orthorhombic Hf2TiC3 (Immm, no. 71), (010) facet, film 9.0 angstroms in thickness | DFT-PBE | DOS within ~0.2 eV of EF 0.161 states/eV per atom
triclinic Mg4SnGeSi2N8 (P1, no. 1) | SevenNet-0 (machine-learned potential) | polycrystalline shear modulus in the Voigt-Reuss-Hill approximation 77.27 GPa | E_Hill 197.7 GPa | highest zone-center phonon frequency of the computed cell 838.2 cm-1 | Mg2GeSiN4–Mg2SnSiN4 mixing energy (P21 endmembers as reference) 4.456 meV atom⁻¹ | Poisson's ratio from the Hill-averaged bulk and shear moduli 0.280 | longitudinal wave velocity of the polycrystalline aggregate 7.985 km/s
Ba2H6CoO6 (P21/c), neutral H vacancy (site 3 of 3), 30-atom cell | DFT-r2SCAN | total magnetic moment per cell 7 Bohr magnetons | maximum local spin moment 2.711 Bohr magnetons
wurtzite MgSe (P63mc, no. 186), (11-20) facet, film 10.5 angstroms in thickness | HSE06@PBE | theoretical electronic band gap 3.75 eV [expt.: bulk MgSe (zincblende, F-43m): band gap 4.0 eV]
trigonal Bi3Te2Se (P3m1, no. 156), S_Se (3-fold site), doped with 12.5% sulfur | DFT-HSE06 | theoretical largest gap near EF 0.454 eV | theoretical HOMO-LUMO energy gap ΔEHL 0.454 eV
rock-salt NbC (Fm-3m, no. 225), (110) facet, film 7.9 angstroms in thickness | DFT-PBEsol | average nearest-neighbour interatomic distance 2.146 Å | slab thickness between the outermost nuclei 6.289 Å | minimum atomic pair distance r_min 2.077 Å
InAlBN3 (Cm), neutral In-on-Al antisite (site 1 of 2), 36-atom cell, from the pure elements | BLYP+D3(BJ) (remark: doubtful: it includes the strain energy of another functional's geometry) | formation energy E_f 4.65 eV
monoclinic ScTaO4 (C2/c, no. 15), (010) facet, film 16.2 angstroms in thickness | DFT-r2SCAN | surface energy γ 1.29 J m⁻²
β-TiCl3 (P63/mcm) | DFT-PBE (remark: doubtful) | DOS within ~0.4 eV of EF 0.479 states/eV per atom
BaCaH4Ge2O8 (I-4) | WC (remark: doubtful: it includes the strain energy of another functional's geometry) | ΔEf -1.92 eV/atom
orthorhombic AuSn (Cmcm, no. 63), V_Au⁰, 32-atom simulation cell, -1.5% equibiaxial strain parallel to (11-20) | DFT-PBEsol | mean outward relaxation of the nearest neighbours around the defect -0.127 Å | maximum host-atom displacement Δr_max 0.164 Å
wurtzite MgTe, (10-10) facet, film 11.9 angstroms in thickness | PBE+D3(BJ) | VBM depth below vacuum 5.77 eV
TiSiC2 (P3m1), (11-20) surface, 6.5 Å film | HSE03 | theoretical minimum direct band gap 1.378 eV
monoclinic InGaAl2Sb3As (Pm, no. 6) | DFT-PBEsol | avg. distance from Sb to its 4 NNs 2.683 Å | avg. distance from As to its 4 NNs 2.574 Å
orthorhombic Ni2InSb (Pmn21, no. 31) | DFT (LDA) (remark: doubtful: it includes the strain energy of another functional's geometry) | ΔEf -0.13 eV/atom
orthorhombic Y2HfO5 (Cmcm, no. 63), (001) facet, film 16.3 angstroms in thickness | DFT-PBE | surface energy γ 1.24 J m⁻²
hexagonal H4PF (P63mc, no. 186), O_F, site fraction 1/6 | DFT (LDA) (remark: doubtful: it includes the strain energy of another functional's geometry) | substitution energy E_sub 2.05 eV
orthorhombic Hf2NbN3 (Immm, no. 71), (001) facet, film 9.5 angstroms in thickness | DFT-PBEsol | DOS within ~0.2 eV of EF 0.499 states/eV per atom
Ga4Te2SeS, 2D sheet | DFT-PBEsol | average nearest-neighbour interatomic distance 2.472 Å | height difference Δz between the highest and lowest atoms 4.912 Å | unit-cell parameter a 3.863 Å | b-axis length 6.683 Å | avg. distance from Ga to its 4 NNs 2.508 Å
orthorhombic HfSiC2 (Cmc21, no. 36), Bi_Si, +1.5% biaxial strain in the (10-10) plane (indexed on the ordered cell), 1 in 8 | DFT-PBEsol | substitution energy E_sub 3.28 eV
rhombohedral ScNbC2 (R-3m, no. 166), V_Nb⁰, 28 atoms per supercell | DFT-PBEsol | mean outward relaxation of the nearest neighbours around the defect 0.107 Å | maximum host-atom displacement Δr_max 0.117 Å
triclinic Ge6Se7S5 (P1, no. 1) | MACE-MPA-0 (machine-learned potential) (remark: doubtful: it relaxed to a cell whose proportions differ from the given one's by over 8%) | cell volume per atom 30.5 Å³ per atom
AuCu3 (R-3m), (11-20) surface, 8.1 Å film | DFT-PBE (remark: doubtful: the k-mesh, or the interpolation on it, may be too coarse) | DOS within ~0.2 eV of EF 0.321 states/eV per atom
GeSi4C4Sn (Cm), In substituting for Si (site 1 of 4), 1 in 12 | DFT-r2SCAN (remark: doubtful) | DOS within ~0.4 eV of EF 0.041 states/eV per atom
tetragonal Sr2HfZrO6 (I4/m, no. 87), N_O (6-fold site), site fraction 1/24 | DFT-r2SCAN (remark: doubtful: it includes the strain energy of another functional's geometry) | substitution energy E_sub 5.88 eV
SrF2, thin film exposing the (111) face, roughly 10 Å in thickness, outermost F sites occupied by H | DFT-PBEsol | conduction band minimum below the vacuum level 1.24 eV
WSi2, thin film exposing the (101) face, slab thickness of about 9 Å | DFT-PBEsol | DOS within ~0.2 eV of EF 0.443 states/eV per atom
ordered Ta0.25Nb0.75Se2, 2D sheet | rSCAN (remark: doubtful: it includes the strain energy of another functional's geometry) | enthalpy of mixing from the two-dimensional end members TaSe2 and NbSe2 of the same structure type -3.338 meV atom⁻¹
tetragonal Mn2CoNi (P4/mmm, no. 123), (110) facet, film 8.1 angstroms in thickness | PET-OMat-S (machine-learned potential) | surface energy γ 2.10 J m⁻²
monoclinic WMo3SSe7 (Cm, no. 8), 2D sheet, 1L | DFT-PBE (remark: doubtful) | conduction band minimum below the vacuum level 3.94 eV
Sr2PbO4-type Cd2SnO4, (010) facet, film 14.9 angstroms in thickness | PBE+D3(BJ) (remark: doubtful: it includes the strain energy of another functional's geometry) | surface energy γ 1.18 J m⁻²
orthorhombic CrTaTe4 (Pmn21, no. 31), 2D sheet, 1L | rev-vdW-DF2 | theoretical electronic band gap 0.00 eV